Computed values

[HSE06] CrPd₁₂Zn₃ (P4/mmm): N(E) within ~0.4 eV of E_F = 0.566 states/eV per atom, spin polarization near the Fermi level = 34.31 %, largest on-site spin moment = 3.431 μB
[r²SCAN] Mn₃Rh (P4̄m2), +3.6% shear deformation between [001] and [110]: N(E) within ~0.4 eV of E_F = 0.641 states/eV per atom, largest on-site spin moment = 3.331 μB [expt.: unstrained Mn3Rh (cubic, Pm-3m): ordered moment 3.5 μB (for Mn, 4.2 K)]
[r²SCAN] Nb3Ru5Ni4 (Pmmm): N(E) within ~0.4 eV of E_F = 0.776 states/eV per atom, Hill-averaged shear modulus G_H = 125.9 GPa, polycrystalline Young's modulus (Hill) = 325.4 GPa, Voigt-Reuss-Hill Poisson ratio ν_VRH = 0.292, polycrystalline longitudinal elastic wave velocity v_l = 6.392 km s⁻¹, polycrystalline transverse sound velocity = 3.464 km s⁻¹
[PBEsol] VAg₂ (Cmcm): N(E) within ~0.4 eV of E_F = 0.945 states/eV per atom, largest on-site spin moment = 1.973 μB
[BLYP] CrZn₁₂ (Im3̄) (remark: not the ground state): N(E) within ~0.4 eV of E_F = 0.400 states/eV per atom, spin polarization near the Fermi level = 0.55 %, largest on-site spin moment = 2.728 μB
[TM] NpAlGa (P6/mmm), +3.6% (0001) biaxial strain, out-of-plane dimension fixed (remark: doubtful): N(E) within ~0.4 eV of E_F = 1.463 states/eV per atom, spin polarization near the Fermi level = -0.63 %, largest on-site spin moment = 3.185 μB
[PBEsol] MnFe₆Al₅ (Cmmm), biaxial ε_∥ = -2%, (001) plane: N(E) within ~0.4 eV of E_F = 1.197 states/eV per atom, spin polarization near the Fermi level = -16.16 %, largest on-site spin moment = 1.751 μB, E_strained − E_unstrained = 9.155 meV/atom, average in-plane stress (σ_xx + σ_yy)/2 (tensile > 0) = -6.369 GPa
[LDA] Zn₆InO₈ (Fm3̄m) (remark: doubtful: the average over energy may be far from the value at the Fermi level itself, and can even change the other way): N(E) within ~0.4 eV of E_F = 0.359 states/eV per atom
[PBEsol] Pu₃Al (P4mm), biaxial ε_∥ = +2.4%, (001) plane: N(E) within ~0.4 eV of E_F = 2.573 states/eV per atom, largest on-site spin moment = 3.665 μB, E_strained − E_unstrained = 6.778 meV/atom, average in-plane stress (σ_xx + σ_yy)/2 (tensile > 0) = 2.011 GPa
[r²SCAN] Au2SnSb (Imma) (remark: doubtful: the k-mesh, or the interpolation on it, may be too coarse): N(E) within ~0.4 eV of E_F = 0.414 states/eV per atom, ΔE relative to the R3̄m configuration = 1.799 meV/atom
[PBEsol] Hf6Co4Cu5Au (Amm2), -2.4% uniaxial strain along [001], other dimensions held: N(E) within ~0.4 eV of E_F = 0.735 states/eV per atom, E_strained − E_unstrained = 6.282 meV/atom, uniaxial tensile stress (negative in compression) = -5.710 GPa
[r²SCAN] Yb₆TaO₁₂ (R3̄): N(E) within ~0.4 eV of E_F = 0.485 states/eV per atom
[PBEsol+SOC] Hf₂TaVS₈ (P3m1): N(E) within ~0.4 eV of E_F = 0.378 states/eV per atom, largest on-site spin moment = 1.146 μB, largest orbital moment magnitude on any atom = 0.015 μB
[r²SCAN] Sc8AsPBi6 (Immm), -0.5% biaxial strain in the (100) plane: N(E) within ~0.4 eV of E_F = 0.211 states/eV per atom, E_strained − E_unstrained = 0.599 meV/atom, average in-plane stress (σ_xx + σ_yy)/2 (tensile > 0) = -0.675 GPa
[PBEsol] MnW₅ (Cmmm), spin polarization neglected: N(E) within ~0.4 eV of E_F = 0.910 states/eV per atom
[r²SCAN+rVV10] VSi₂C₃ (Cm): N(E) within ~0.4 eV of E_F = 0.297 states/eV per atom, spin polarization near the Fermi level = 83.70 %, largest on-site spin moment = 1.055 μB
[vdW-DF2] Zr₈Co₃Cu (C222), biaxial ε_∥ = +1%, (010) plane: N(E) within ~0.4 eV of E_F = 1.362 states/eV per atom, E_strained − E_unstrained = 0.950 meV/atom, average in-plane stress (σ_xx + σ_yy)/2 (tensile > 0) = 0.860 GPa
[r²SCAN+rVV10] Co₅Al₆ (Immm): N(E) within ~0.4 eV of E_F = 0.397 states/eV per atom
[r²SCAN] USbBi (P4/nmm), biaxial ε_∥ = +2.4%, (001) plane: N(E) within ~0.4 eV of E_F = 1.306 states/eV per atom, largest on-site spin moment = 2.511 μB, E_strained − E_unstrained = 11.64 meV/atom, average in-plane stress (σ_xx + σ_yy)/2 (tensile > 0) = 2.083 GPa
[PBEsol] Au₉InSn₂ (P6̄m2): N(E) within ~0.4 eV of E_F = 0.322 states/eV per atom
[r²SCAN+SOC] VSn₂PtS₈ (P2/m), -3.6% [100] uniaxial strain: N(E) within ~0.4 eV of E_F = 0.276 states/eV per atom, largest on-site spin moment = 1.268 μB, largest orbital moment magnitude on any atom = 0.033 μB
[LDA] Sr₂HfNiO₆ (P4/mmm), P4/mmm chemical order, 67% hetero-pairs: N(E) within ~0.4 eV of E_F = 0.731 states/eV per atom
[optB86b-vdW] C₄N₅S₃ (P1̄): N(E) within ~0.4 eV of E_F = 0.186 states/eV per atom
[PBEsol] Fe₃Co₄Si (P4/mmm): N(E) within ~0.4 eV of E_F = 0.861 states/eV per atom, spin polarization near the Fermi level = -51.55 %, largest on-site spin moment = 2.709 μB
[vdW-DF3-opt1] Ti₆ZnSn (P4/mmm), -3% axial strain along [001] at fixed cross-section: N(E) within ~0.4 eV of E_F = 1.302 states/eV per atom
[vdW-DF3-opt1] TaNb2Co2Al7 (Cm) (remark: doubtful: the average over energy may be far from the value at the Fermi level itself, and can even change the other way): N(E) within ~0.4 eV of E_F = 0.658 states/eV per atom
[PBEsol] Sn₇Si₂C₃ (P3m1): N(E) within ~0.4 eV of E_F = 0.405 states/eV per atom
[PBEsol] La₆HfSc₂ (C2/m), C2/m chemical order, 33% hetero-pairs: N(E) within ~0.4 eV of E_F = 1.487 states/eV per atom, ΔE relative to the Immm configuration = -1.659 meV/atom
[GFN1-xTB (tight binding)] ordered Zr₀.₅Ti₂.₅S₄ (Cmmm), +3% axial strain along [001] at fixed cross-section: N(E) within ~0.4 eV of E_F = 3.065 states/eV per atom
[r²SCAN] LiVTe2 (P-3m1): N(E) within ~0.4 eV of E_F = 0.589 states/eV per atom, ΔE relative to the P63/mmc configuration = 128.3 meV/atom
[vdW-DF-C09] Cr₃W₆Mo₂ (C2/m): N(E) within ~0.4 eV of E_F = 0.722 states/eV per atom
[HSE06] ordered Sn₀.₅Ge₀.₅Pb₂ (P3̄m1), P = 3 GPa: N(E) within ~0.4 eV of E_F = 0.180 states/eV per atom